Simulation summary

crystal & space group & case & method & remark & conduction-band effective mass [m0] \\
\hline
Al7PAs6 & Imm2 & - & DFT (PBE) & doubtful & 0.33 \\
KMgYN2 & P-4m2, tetragonal & - & DFT (PBEsol) & - & 0.32 \\
3R-MoSSe & R3m, rhombohedral & (0001) in-plane biaxial strain of +1% & PBE+D3(BJ) & - & 0.61 \\
LaBiAl2O6 & Imm2, orthorhombic & - & DFT (r2SCAN) & - & 0.38 \\